DFT results

r2SCAN run on MgCa₄F₁₀ (I4/m) finished: number of 2p electrons per fluorine atom in filled states = 5.8, centroid of the occupied F 2p PDOS (E_VBM = 0) = -1.32 eV
r2SCAN run on Rh₅NiY₆ (Cmmm) finished: number of 4d electrons per yttrium atom in filled states = 2.0, barycentre of the filled part of the Y 4d band referenced to the Fermi energy = -2.49 eV, number of 3d electrons per nickel atom in filled states = 8.9, barycentre of the filled part of the Ni 3d band referenced to the Fermi energy = -1.71 eV, number of 4d electrons per rhodium atom in filled states = 8.4, barycentre of the filled part of the Rh 4d band referenced to the Fermi energy = -2.49 eV
r2SCAN run on Ga₇Co₅Sc (Imm2) finished: number of 3d electrons per scandium atom in filled states = 1.9, barycentre of the filled part of the Sc 3d band referenced to the Fermi energy = -2.27 eV, number of 3d electrons per cobalt atom in filled states = 7.9, barycentre of the filled part of the Co 3d band referenced to the Fermi energy = -2.35 eV, number of 4s electrons per gallium atom in filled states = 1.1, barycentre of the filled part of the Ga 4s band referenced to the Fermi energy = -7.03 eV
r2SCAN run on Am₃O₄Br (Cmcm) finished: number of 6d electrons per americium atom in filled states = 1.2, centroid of the occupied Am 6d PDOS (E_VBM = 0) = -4.34 eV, number of 5f electrons per americium atom in filled states = 6.3, centroid of the occupied Am 5f PDOS (E_VBM = 0) = -0.74 eV, number of 2p electrons per oxygen atom in filled states = 4.7, centroid of the occupied O 2p PDOS (E_VBM = 0) = -3.90 eV
r2SCAN run on VRhGa2 (Fm-3m) finished: number of 3d electrons per vanadium atom in filled states = 4.0, barycentre of the filled part of the V 3d band referenced to the Fermi energy = -1.46 eV, number of 4d electrons per rhodium atom in filled states = 8.4, barycentre of the filled part of the Rh 4d band referenced to the Fermi energy = -2.77 eV, number of 4s electrons per gallium atom in filled states = 1.1, barycentre of the filled part of the Ga 4s band referenced to the Fermi energy = -7.39 eV
r2SCAN run on RuSc₄Te (P2₁/m) finished: number of 3d electrons per scandium atom in filled states = 1.9, barycentre of the filled part of the Sc 3d band referenced to the Fermi energy = -1.67 eV, number of 4d electrons per ruthenium atom in filled states = 7.5, barycentre of the filled part of the Ru 4d band referenced to the Fermi energy = -2.43 eV, number of 5s electrons per tellurium atom in filled states = 1.7, barycentre of the filled part of the Te 5s band referenced to the Fermi energy = -12.80 eV
r2SCAN run on PuTh₃Sr₃N₈ (R3̄m) finished: number of 6d electrons per thorium atom in filled states = 1.7, centroid of the occupied Th 6d PDOS (E_VBM = 0) = -2.67 eV, number of 5f electrons per thorium atom in filled states = 0.7, centroid of the occupied Th 5f PDOS (E_VBM = 0) = -1.84 eV, number of 6d electrons per plutonium atom in filled states = 1.8, centroid of the occupied Pu 6d PDOS (E_VBM = 0) = -3.00 eV
r²SCAN+rVV10 run on CrAgCs₂S₄ (Fddd) finished: number of 5p electrons per cesium atom in filled states = 6.0, barycentre of the filled part of the Cs 5p band referenced to the Fermi energy = -8.50 eV, number of 4d electrons per silver atom in filled states = 9.7, barycentre of the filled part of the Ag 4d band referenced to the Fermi energy = -4.22 eV, number of 3d electrons per chromium atom in filled states = 4.9, barycentre of the filled part of the Cr 3d band referenced to the Fermi energy = -3.09 eV
r²SCAN+rVV10 run on C₅H₆N₄O₃ (P2₁/c) finished: number of 2p electrons per nitrogen atom in filled states = 3.2, centroid of the occupied N 2p PDOS (E_VBM = 0) = -5.96 eV
r2SCAN run on Y2Ni4ZnSn3 (P-4m2) finished: number of 5s electrons per tin atom in filled states = 1.4, barycentre of the filled part of the Sn 5s band referenced to the Fermi energy = -8.02 eV, number of 5p electrons per tin atom in filled states = 3.2, barycentre of the filled part of the Sn 5p band referenced to the Fermi energy = -3.07 eV
r2SCAN run on AuIrS₂O₈ (C2/m) finished: number of 2p electrons per oxygen atom in filled states = 4.7, centroid of the occupied O 2p PDOS (E_VBM = 0) = -5.37 eV
r2SCAN run on La6Ag5Au (Cmmm) finished: number of 5d electrons per gold atom in filled states = 9.5, barycentre of the filled part of the Au 5d band referenced to the Fermi energy = -4.87 eV
r2SCAN run on LuAgS₂O₈ (P2₁/m) finished: number of 3p electrons per sulfur atom in filled states = 1.2, centroid of the occupied S 3p PDOS (E_VBM = 0) = -7.66 eV, number of 2p electrons per oxygen atom in filled states = 4.9, centroid of the occupied O 2p PDOS (E_VBM = 0) = -4.37 eV
r2SCAN run on GaVNbC (P6̄m2) finished: number of 4p electrons per gallium atom in filled states = 2.2, barycentre of the filled part of the Ga 4p band referenced to the Fermi energy = -3.17 eV, number of 2p electrons per carbon atom in filled states = 3.2, barycentre of the filled part of the C 2p band referenced to the Fermi energy = -4.63 eV
r²SCAN+rVV10 run on AcBr₂F (R3m) finished: number of 2p electrons per fluorine atom in filled states = 5.4, centroid of the occupied F 2p PDOS (E_VBM = 0) = -4.20 eV
r²SCAN+rVV10 run on FrRbAg2Te2 (P-3m1) finished: number of 5p electrons per tellurium atom in filled states = 5.0, centroid of the occupied Te 5p PDOS (E_VBM = 0) = -2.14 eV
r2SCAN run on LaRuGe2Si (I4mm) finished: number of 5d electrons per lanthanum atom in filled states = 2.2, barycentre of the filled part of the La 5d band referenced to the Fermi energy = -2.89 eV, number of 4f electrons per lanthanum atom in filled states = 0.2, barycentre of the filled part of the La 4f band referenced to the Fermi energy = -1.76 eV, number of 4d electrons per ruthenium atom in filled states = 7.5, barycentre of the filled part of the Ru 4d band referenced to the Fermi energy = -2.46 eV
r2SCAN run on V₂ZrScSb₂ (I4mm) finished: number of 3d electrons per scandium atom in filled states = 2.0, barycentre of the filled part of the Sc 3d band referenced to the Fermi energy = -2.02 eV, number of 4d electrons per zirconium atom in filled states = 3.3, barycentre of the filled part of the Zr 4d band referenced to the Fermi energy = -2.21 eV, number of 3d electrons per vanadium atom in filled states = 4.0, barycentre of the filled part of the V 3d band referenced to the Fermi energy = -1.74 eV
r2SCAN run on BaZrNb2O8 (P-3m1) finished: number of 2p electrons per oxygen atom in filled states = 4.9, centroid of the occupied O 2p PDOS (E_VBM = 0) = -1.59 eV
r2SCAN run on RuFeMgP₂ (I4̄m2) finished: number of 3d electrons per iron atom in filled states = 7.1, barycentre of the filled part of the Fe 3d band referenced to the Fermi energy = -2.09 eV, number of 4d electrons per ruthenium atom in filled states = 7.6, barycentre of the filled part of the Ru 4d band referenced to the Fermi energy = -3.49 eV, number of 3p electrons per phosphorus atom in filled states = 3.7, barycentre of the filled part of the P 3p band referenced to the Fermi energy = -5.50 eV
r2SCAN run on Ni₂CoSc₈ (C2/m) finished: number of 3d electrons per scandium atom in filled states = 1.9, barycentre of the filled part of the Sc 3d band referenced to the Fermi energy = -1.30 eV, number of 3d electrons per cobalt atom in filled states = 7.9, barycentre of the filled part of the Co 3d band referenced to the Fermi energy = -1.89 eV, number of 3d electrons per nickel atom in filled states = 8.8, barycentre of the filled part of the Ni 3d band referenced to the Fermi energy = -2.03 eV
r2SCAN run on Pd9PtAl2 (P4/mmm) finished: number of 4d electrons per palladium atom in filled states = 9.3, barycentre of the filled part of the Pd 4d band referenced to the Fermi energy = -2.80 eV, number of 5d electrons per platinum atom in filled states = 9.0, barycentre of the filled part of the Pt 5d band referenced to the Fermi energy = -2.74 eV, number of 3p electrons per aluminum atom in filled states = 1.9, barycentre of the filled part of the Al 3p band referenced to the Fermi energy = -3.96 eV
r2SCAN run on TaBa₂Li₃N₄ (C2/c) finished: number of 5p electrons per barium atom in filled states = 5.9, centroid of the occupied Ba 5p PDOS (E_VBM = 0) = -12.07 eV, number of 5d electrons per tantalum atom in filled states = 3.2, centroid of the occupied Ta 5d PDOS (E_VBM = 0) = -2.34 eV, number of 2p electrons per nitrogen atom in filled states = 4.5, centroid of the occupied N 2p PDOS (E_VBM = 0) = -1.42 eV
r2SCAN run on Ta2Nb2Tc (I4/mmm) finished: number of 5d electrons per tantalum atom in filled states = 3.9, barycentre of the filled part of the Ta 5d band referenced to the Fermi energy = -2.19 eV, number of 4d electrons per niobium atom in filled states = 4.3, barycentre of the filled part of the Nb 4d band referenced to the Fermi energy = -1.71 eV, number of 4d electrons per technetium atom in filled states = 6.2, barycentre of the filled part of the Tc 4d band referenced to the Fermi energy = -2.45 eV
r²SCAN+rVV10 run on Tl2AsCl5 (I4mm) finished: number of 6s electrons per thallium atom in filled states = 2.0, centroid of the occupied Tl 6s PDOS (E_VBM = 0) = -3.06 eV, number of 6p electrons per thallium atom in filled states = 0.7, number of 4s electrons per arsenic atom in filled states = 1.9, centroid of the occupied As 4s PDOS (E_VBM = 0) = -9.21 eV, number of 4p electrons per arsenic atom in filled states = 2.3
r2SCAN run on Zn₂Mg₂Sr₃ (Pbcm) finished: number of 3d electrons per zinc atom in filled states = 10, barycentre of the filled part of the Zn 3d band referenced to the Fermi energy = -7.20 eV
r2SCAN run on Ga₅ZnCo₂ (P4₂/m) finished: number of 3d electrons per cobalt atom in filled states = 8.0, barycentre of the filled part of the Co 3d band referenced to the Fermi energy = -2.34 eV, number of 3d electrons per zinc atom in filled states = 9.9, barycentre of the filled part of the Zn 3d band referenced to the Fermi energy = -7.88 eV, number of 4s electrons per gallium atom in filled states = 1.2, barycentre of the filled part of the Ga 4s band referenced to the Fermi energy = -6.73 eV
r2SCAN run on BiLaBa₂O₆ (I4/m) finished: number of 5p electrons per barium atom in filled states = 5.9, centroid of the occupied Ba 5p PDOS (E_VBM = 0) = -10.75 eV, number of 5d electrons per lanthanum atom in filled states = 1.4, centroid of the occupied La 5d PDOS (E_VBM = 0) = -1.98 eV, number of 4f electrons per lanthanum atom in filled states = 0.3, centroid of the occupied La 4f PDOS (E_VBM = 0) = -1.00 eV
r2SCAN run on Al2O3 (C2/m) finished: number of 3p electrons per aluminum atom in filled states = 0.7, centroid of the occupied Al 3p PDOS (E_VBM = 0) = -3.57 eV, number of 2p electrons per oxygen atom in filled states = 5.2, centroid of the occupied O 2p PDOS (E_VBM = 0) = -2.52 eV
r2SCAN run on Sn₄AuMg₃Ba₂ (P4̄m2) finished: number of 5p electrons per tin atom in filled states = 3.7, barycentre of the filled part of the Sn 5p band referenced to the Fermi energy = -2.07 eV
r²SCAN+U+rVV10 run on FeNa₄I₆F (F4̄3m) finished: number of 3d electrons per iron atom in filled states = 6.1, centroid of the occupied Fe 3d PDOS (E_VBM = 0) = -5.86 eV, number of 5p electrons per iodine atom in filled states = 5.6, centroid of the occupied I 5p PDOS (E_VBM = 0) = -1.29 eV, number of 2p electrons per fluorine atom in filled states = 5.8, centroid of the occupied F 2p PDOS (E_VBM = 0) = -3.79 eV
r2SCAN run on Ga₄Mg₅ (C2/m) finished: number of 4s electrons per gallium atom in filled states = 1.4, barycentre of the filled part of the Ga 4s band referenced to the Fermi energy = -6.33 eV, number of 4p electrons per gallium atom in filled states = 3.1, barycentre of the filled part of the Ga 4p band referenced to the Fermi energy = -2.72 eV